- Pb2SnTiO6 [P4/mmm]: GGA-PBEsol harmonic mean of the directional hole effective masses 0.469 m_e
- moly disulfide (MoS2), sheet, isotropic in-plane strain of +1.2%: non-SCC DFTB+LJ (tight binding) harmonic mean of the directional hole effective masses 0.630 m_e, ΔE vs. the undeformed cell 5.849 meV per atom, avg. in-plane σ2D (tension > 0) 2.483 N/m
- Cd3Zn5S5Se3 [Cm]: GGA-PBE harmonic mean of the directional hole effective masses 0.353 m_e
- Mg2CdZn2O5 [R3m, No. 160], under uniaxial strain of +3% in the [0001] direction, other dimensions fixed: r²SCAN harmonic mean of the directional hole effective masses 0.897 m_e, ΔE vs. the undeformed cell 8.119 meV per atom, σ (uniaxial, tension positive) 6.978 GPa
- disilver carbonate (Ag2CO3) [C2/m, No. 12]: GGA-PBEsol (remark: doubtful: the gap is so narrow that the bands may be inverted) harmonic mean of the directional hole effective masses 1.347 m_e
- zinc metasilicate (ZnSiO3) [Imm2, No. 44], ε_biax = +2% in the (010) plane, all other strains zero: GGA-PBEsol harmonic mean of the directional hole effective masses 0.944 m_e, average in-plane normal stress (+ tensile, − compressive) 10.85 GPa
- ScCu2GaO4 [P312, No. 149], (0001) in-plane biaxial strain of +1.5%: GGA-PBEsol harmonic mean of the directional hole effective masses 2.792 m_e, ΔE vs. the undeformed cell 3.498 meV per atom, average in-plane normal stress (+ tensile, − compressive) 3.378 GPa
- Ga4PAs3 [Pc, No. 7], ε_biax = +3% in the (010) plane, all other strains zero: r²SCAN harmonic mean of the directional hole effective masses 0.114 m_e
- YAlGa2N4 [I-4]: mBJ harmonic mean of the directional hole effective masses 1.964 m_e
- In5Ga3Se6S2 [P3m1, No. 156], under uniaxial strain of +1.6% in the [0001] direction, other dimensions fixed: PBE+D3(BJ) harmonic mean of the directional hole effective masses 0.250 m_e, ΔE vs. the undeformed cell 0.619 meV per atom, σ (uniaxial, tension positive) 0.524 GPa
- K2TaNbO6 [P4/mmm, No. 123]: mBJ (remark: doubtful) harmonic mean of the directional hole effective masses 1.642 m_e
- KNa2AgO2 [I4mm, No. 107]: r²SCAN harmonic mean of the directional hole effective masses 2.129 m_e, Hill shear modulus 7.87 GPa, E_VRH 22.24 GPa, elastic tensor component C11 73.95 GPa, elastic tensor component C12 13.53 GPa
- YInGa4Al2N8 [Pm, No. 6], uniaxial strain ε = +1.2% along [100]: LDA harmonic mean of the directional hole effective masses 0.863 m_e
- NaZnCO3F [P-6m2], at 6 GPa: GGA-PBE (remark: doubtful) harmonic mean of the directional hole effective masses 2.401 m_e
- Cs2Pb2Cl3I3 [Pmm2, No. 25]: GGA-PBEsol harmonic mean of the directional hole effective masses 0.255 m_e
- hematite (diiron trioxide): r²SCAN (remark: doubtful: the run may have ended in a false, metastable or unconverged electronic or spin state) harmonic mean of the directional hole effective masses 1.556 m_e, max. atomic spin moment ms 4.000 μ_B; vs experiment: ordered moment = 5 μB (α, corundum, for Fe, approximate, neutron diffraction)
- Ca2HfSnO6 [P4/mmm, No. 123]: rSCAN (remark: doubtful) harmonic mean of the directional hole effective masses 1.390 m_e
- SnGe2SiO8 [C2/m, No. 12]: LDA harmonic mean of the directional hole effective masses 1.360 m_e
- thallium monoiodide (TlI), sheet: LDA harmonic mean of the directional hole effective masses 0.253 m_e
- Ga3Al2P3As2 [R3m, No. 160], under +1.5% shear between [0001] and [1-100]: GGA-PBEsol harmonic mean of the directional hole effective masses 0.227 m_e, ΔE vs. the undeformed cell 0.598 meV per atom, shear stress 0.602 GPa
- In2GeSiO7 [Cm, No. 8]: GGA-PBEsol (remark: doubtful) harmonic mean of the directional hole effective masses 2.362 m_e
- cubic SrZrO3 [Pm-3m], at 7.5 GPa: GGA-PBEsol (remark: doubtful) harmonic mean of the directional hole effective masses 1.171 m_e
- ScIn3Al2N6 [P3m1, No. 156]: GGA-PBEsol harmonic mean of the directional hole effective masses 0.550 m_e
- Rb2N2O3Se2S [Pm, No. 6]: GGA-PBEsol (remark: doubtful) harmonic mean of the directional hole effective masses 2.948 m_e